| Crystal | Space group | System | Functional | Remark | Isotropic ²⁹Si hyperfine coupling a [MHz] | Axial ²⁹Si hyperfine coupling b (A∥ = a + 2b) [MHz] |
|---|---|---|---|---|---|---|
| 4H-SiC | - | Nb atom occupying a Si lattice site, 4H polytype, charge 0, spin 1/2, on the quasi-cubic site of Si, about C1 symmetry, nucleus: Si with 4 C at 1.86 to 1.89 Å, 3.21 Å from the atom with the most spin | r2SCAN on HSE06 geometries | not fully relaxed; the isotropic part lacks core polarization | -56.7 | -2.47 |
| Si | - | complex formed by the Co interstitial and In at a substitutional site, charge 0, spin 1, about C3v symmetry, nucleus: Si with 3 Si at 2.33 to 2.34 Å, 1 In at 2.59 Å and 1 Co at 2.80 Å, 2.8 Å from the atom with the most spin, mean of 3 alike | DFT-HSE06 | the isotropic part lacks core polarization | -15.3 | -0.78 |
| Si2N2O | Cmc21 | C on N's site next to P on Si's site, charge -1, spin 1/2, about C1 symmetry, nucleus: Si with 1 O at 1.63 Å and 3 N at 1.71 to 1.74 Å, 3.0 Å from the atom with the most spin | r2SCAN on HSE06 geometries | this charge is never the stable one; the isotropic part lacks core polarization | -28.4 | -1.99 |
| α-quartz SiO$_{2}$ | - | complex formed by a N atom occupying an O lattice site and a Hf atom occupying a Si lattice site, charge +2, spin 1/2, about C1 symmetry, nucleus: Si with 4 O at 1.58 to 1.74 Å, 2.74 Å from the atom with the most spin | DD-PBE0 on HSE06 geometries | the isotropic part lacks core polarization | 6.72 | -1.07 |